HSE12s gives Fr₂ZnCdAs₂ (space group #187) ((1,1) superlattice) a single-crystal elastic constant C44 of 10.86 GPa, a Hill-averaged Poisson ratio of 0.251, a polycrystalline P-wave velocity of 2.852 km/s, an isotropic aggregate V_S of 1.643 km/s and a Θ_D (elastic) of 166.8 K. PET-MAD-S 1.6 (machine-learned potential) predicts that AgHfZrPd (space group #99) has a single-crystal elastic constant C44 of 72.77 GPa, an ω_max(Γ) of the simulation cell of 175.0 1/cm, a Hill-averaged Poisson ratio of 0.316, a polycrystalline P-wave velocity of 4.061 km/s, an isotropic aggregate V_S of 2.105 km/s and a Θ_D (elastic) of 262.4 K.